Pd4S (tetrapalladium sulfide) in P-42_1c by r2SCAN meta-GGA (remark: +0.92 eV and +1.42 eV on other faces) → adsorption energy of O by r2SCAN 1.05 eV
Ca2Ga3 in Fdd2, (120)-oriented surface by r2SCAN meta-GGA → work function 3.6 eV
Y7NbSi8O28 in P1 by HSE06 hybrid DFT → calculated band gap 2.2 eV
Ag3Sb4Te8 in P2/m by r2SCAN+rVV10 → energy of formation 0.1 eV/atom
CuNb4Se6Te2 in C2/m by r2SCAN+rVV10 → energy of formation -0.8 eV/atom
PrZn11 in I41/amd by r2SCAN meta-GGA → volume 16 Å³/atom
As2BaGa2 in P2_1/c by r2SCAN+rVV10, with faces that a learned potential relaxed and DFT didn't → formation energy of a 5 nm particle, from slabs that a learned potential relaxed and DFT didn't -0.679 eV per atom
AgNY3 in Pnma by r2SCAN meta-GGA → density 5.96 g/cm³, energy above competing phases -5 meV/atom, cohesive energy 4.92 eV/atom, states at Fermi level 0.77 per eV per atom
NbTa6W3 in P4/mmm by r2SCAN meta-GGA → energy of formation -0.1 eV/atom
Cl48Cs8K8Pb15Ru in P-1 by r2SCAN+rVV10 → net moment 0.0 μB/atom
Ta5W4 in I4/mmm by r2SCAN meta-GGA → shear modulus 74 GPa, Young's modulus 203 GPa
C3TaTi2 in Pnma, V at infinite dilution by r2SCAN meta-GGA → heat of solution of V -0.85 eV, heat of solution of V at saturation 0.36 eV, change of volume by one atom of V -4.5 Å³
Au4Cd2Sr in I4/mmm, (112)-oriented surface by r2SCAN meta-GGA → surface energy 0.8 J/m2
Hg2Se4Sn in I-4 by G0W0@r2SCAN (with r2SCAN's spin-orbit coupling added) → calculated least direct gap by G0W0 with spin-orbit coupling 0.97 eV, calculated excess of the least direct gap over the band gap by G0W0 with spin-orbit coupling 0.00 eV
Be2CeNPt2 in I4/mmm, (101)-oriented surface by DFT (PBEsol) → surface energy 1.9 J/m2
CsCuSe in Pmma by r2SCAN meta-GGA → hole mass in the heaviest direction 8.12 mₑ, holes' distance to the next band at their edge 0.04 eV, holes' least distance to the next band, among the states near their edge 0.00 eV, distance from the holes' edge to the other spin's 0.00 eV
BiGaO6SrTi in R3 by r2SCAN+U → density 6.96 g/cm³, energy above competing phases 32 meV/atom
Cd2Se3Zn in Imm2 by r2SCAN+rVV10 → density 5.55 g/cm³, energy above competing phases 7 meV/atom, cohesive energy 2.82 eV/atom
Ca6O8Zr in Fm-3m by r2SCAN meta-GGA → density 3.52 g/cm³, energy above competing phases 16 meV/atom, cohesive energy 6.06 eV/atom
Cu2SnZr in P6_3/mmc, (11-20)-oriented surface by r2SCAN meta-GGA → surface energy 1.5 J/m2
Cu3SbTe4 in I-42m by HSE06+D3 → energy of formation -0.1 eV/atom
NaSi (sodium silicide) in C2/c by r2SCAN meta-GGA → energy of formation -0.1 eV/atom
CaSnO3 (calcium stannate) in R-3, neutral vacancy on the oxygen sublattice by HSE06 hybrid DFT → change of the net moment by a vacancy 0.00 μB
Sm3InC in Pm-3m by r2SCAN meta-GGA → bulk modulus 74 GPa